DFT results

With harmonic transition-state theory on RPBE//rev-vdW-DF2, we obtain for splitting of Ir(CH2CHCH2)(CO)3* into Ir(CH2CHCH2)(CO)2* and CO* on the (111) face of iridium with preadsorbed oxygen at 7.4 × 10¹⁴ cm⁻² (1.61 nm² of surface per periodic cell) (remark: may be too fast, as any rise to the separated fragments isn't counted) a log10 of the reactive sticking probability at 300 °C, assuming no blocking by the layer of -6.9.

Calculations on the reaction Ru(C6H6)(tmm)* → Ru(CH2C(CH)CH2)(C6H6)* + H* on Ru(0001) precovered with 10.1 H per nm² (1.59 nm² cell, tmm: trimethylenemethane) with harmonic transition-state theory on rev-vdW-DF2 (remark: this method missed its lab check on clean surfaces' barriers; the search may have missed a lower arrangement of the layer; any barrier to entering the layer is left out; may be too fast, as any rise to the separated fragments isn't counted) yield a log10 of the reactive sticking probability at 300 °C, assuming no blocking by the layer of 0.0.

Calculations on the reaction CH3CH(CH3)OH* → CH3CH(CH2)OH* + H* on Mo(110) precovered with 10.7 F per nm² (1.12 nm² cell) with harmonic transition-state theory on rev-vdW-DF2 (remark: this method missed its lab check on clean surfaces' barriers; the layer has a lower arrangement that the search missed; the layer rearranges into a higher form than its reference, and a lower one may exist; any barrier to entering the layer is left out; may be too fast, as any rise to the separated fragments isn't counted) yield a log10 of the reactive sticking probability at 300 °C, assuming no blocking by the layer of -2.6.

Calculations on the reaction SiHCl3* → SiCl3* + H* on Si-terminated Mo3Si(110) precovered with 11.8 N per nm² (1.35 nm² cell) with harmonic transition-state theory on optB88-vdW//rev-vdW-DF2 (remark: the same calculation in rev-vdW-DF2 missed its lab check on clean surfaces' barriers; the layer has a lower arrangement that the search missed; the surface itself rearranges; counts from the reactant's rearranged layer; may include a further rebuilding of the surface) yield a log10 of the reactive sticking probability at 300 °C, assuming no blocking by the layer of -3.4.

With harmonic transition-state theory on r²SCAN+rVV10//rev-vdW-DF2, we obtain for SiH2I2(ads) → SiH2I(ads) + I(ads) on Si-terminated CoSi2(111), CO-precovered at 3.6 nm⁻² (1.12 nm² of surface per periodic cell) (remark: the same calculation in rev-vdW-DF2 missed its lab check on clean surfaces' barriers; any barrier to entering the layer is left out) a log10 of the reactive sticking probability at 300 °C, assuming no blocking by the layer of -3.6.

Calculations on the reaction HCOOH* → HCO* + OH* on Rh(211) precovered with 1.7 (EtCp) per nm² (1.78 nm² of surface per periodic cell) with harmonic transition-state theory on RPBE//rev-vdW-DF2 (remark: any barrier to entering the layer is left out) yield a log10 of the reactive sticking probability at 300 °C, assuming no blocking by the layer of -8.8.

Calculations on the reaction Cu(iPr-amd)* → Cu(CH3CH(CH2)NC(CH3)NCH(CH3)CH3)* + H* on Al-terminated θ-CuAl2(001) precovered with 16.4 H per nm² (1.83 nm² cell, iPr-amd: N,N'-diisopropylacetamidinate) with harmonic transition-state theory on RPBE//rev-vdW-DF2 (remark: the surface itself rearranges; the layer rearranges into a higher form than its reference, and a lower one may exist; may include a further rebuilding of the surface; any barrier to entering the layer is left out; may be too fast, as any rise to the separated fragments isn't counted) yield a log10 of the reactive sticking probability at 300 °C, assuming no blocking by the layer of -6.2.

Calculations on TaI5(ads) → TaI4(ads) + I(ads) on Al-terminated Al3Ta(110), CH3-precovered at 7.2 nm⁻² (1.4 nm² of surface per periodic cell) with harmonic transition-state theory on RPBE//rev-vdW-DF2 (remark: the layer has a lower arrangement that the search missed; the layer rearranges into a higher form than its reference, and a lower one may exist; any barrier to entering the layer is left out; only an estimate, as no saddle converged; may be too fast, as any rise to the separated fragments isn't counted) yield a log10 of the reactive sticking probability at 300 °C, assuming no blocking by the layer of -14.5.

Calculations on the reaction Al(CH3CH(CH2)CH3)3* → Al(CH3CH(CH2)CH3)2* + CH3CH(CH2)CH3* on Al/Ni-terminated NiAl(110) precovered with 1.2 iPr-dad per nm² (1.64 nm² cell, iPr-dad: 1,4-diisopropyl-1,4-diazabutadiene) with harmonic transition-state theory on optB88-vdW//rev-vdW-DF2 (remark: the same calculation in rev-vdW-DF2 missed its lab check on clean surfaces' barriers; any barrier to entering the layer is left out; may be too fast, as any rise to the separated fragments isn't counted) yield a log10 of the reactive sticking probability at 300 °C, assuming no blocking by the layer of -0.4.

With harmonic transition-state theory on rev-vdW-DF2, we obtain for the surface reaction SiH2Cl2* → SiH2Cl* + Cl* over IrSi(011), Si-terminated, axes b < a < c, with a preadsorbed F density of 5.1 per nm² (1.57 nm² of surface per periodic cell) (remark: this method missed its lab check on clean surfaces' barriers; any barrier to entering the layer is left out; only an estimate, as no saddle converged) a log10 of the reactive sticking probability at 300 °C, assuming no blocking by the layer of -5.2.

Calculations on the reaction Al(CH3CH(CH2)CH3)3* → Al(CH3CH(CH2)CH3)2* + CH3CH(CH2)CH3* on Al/Sc-terminated Al3Sc(111) precovered with 15.3 Al per nm² (2.03 nm² cell) with harmonic transition-state theory on RPBE//rev-vdW-DF2 (remark: the surface itself rearranges; the layer rearranges into a higher form than its reference, and a lower one may exist; no saddle, as the path falls straight to the products; may be too fast, as any rise to the separated fragments isn't counted) yield a log10 of the reactive sticking probability at 300 °C of -9.6.

With harmonic transition-state theory on r²SCAN+rVV10//rev-vdW-DF2, we obtain for Si3H8* → SiH3SiH2SiH2* + H* on tetragonal MoSi2(112), Si-terminated, 4.0 PF3 nm⁻² precoverage (1.24 nm² of surface per periodic cell) (remark: the same calculation in rev-vdW-DF2 missed its lab check on clean surfaces' barriers; the layer has a lower arrangement that the search missed; the surface itself rearranges; counts from the reactant's rearranged layer; the top may be too high, as its layer is in a higher form than the reactant's; the search may have missed a lower arrangement of the layer) a log10 of the reactive sticking probability at 300 °C, assuming no blocking by the layer of -3.5.

With harmonic transition-state theory on rev-vdW-DF2, we obtain for RuF5* → RuF4* + F* on CsCl-type RuSi(110), Ru/Si termination, 16.5 Ru per nm² precoverage (0.97 nm² of surface per periodic cell) (remark: this method missed its lab check on clean surfaces' barriers; may be too fast, as any rise to the separated fragments isn't counted) a log10 of the reactive sticking probability at 300 °C of 0.0.

Calculations on the reaction CH4* → CH3* + H* on Al-terminated γ-TiAl(110) precovered with 10.2 CH3 per nm² (1.37 nm² of surface per periodic cell) with harmonic transition-state theory on optB88-vdW//rev-vdW-DF2 (remark: the same calculation in rev-vdW-DF2 missed its lab check on clean surfaces' barriers; the layer has a lower arrangement that the search missed; the surface itself rearranges; counts from the reactant's rearranged layer; may include a further rebuilding of the surface) yield a log10 of the reactive sticking probability at 300 °C, assuming no blocking by the layer of -21.3.

Calculations on the surface reaction Si3H8* → SiH3SiH2SiH2* + H* over CoSi(100) (Co/Si termination) at a Me-amd coverage of 3.2 per nm² (1.56 nm² cell, Me-amd: N,N'-dimethylacetamidinate) with harmonic transition-state theory on rev-vdW-DF2 (remark: this method missed its lab check on clean surfaces' barriers; the layer has a lower arrangement that the search missed) yield a log10 of the reactive sticking probability at 300 °C, assuming no blocking by the layer of -2.2.

With harmonic transition-state theory on optB88-vdW//rev-vdW-DF2, we obtain for the reaction AlH3(N(CH3)3)* → AlH3* + N(CH3)3* on Al-terminated RuAl(100) precovered with 13.0 F per nm² (1.07 nm² of surface per periodic cell) (remark: the same calculation in rev-vdW-DF2 missed its lab check on clean surfaces' barriers; the surface itself rearranges; the layer rearranges into a higher form than its reference, and a lower one may exist; only an estimate, as no saddle converged; may be too fast, as any rise to the separated fragments isn't counted) a log10 of the reactive sticking probability at 300 °C, assuming no blocking by the layer of -0.4.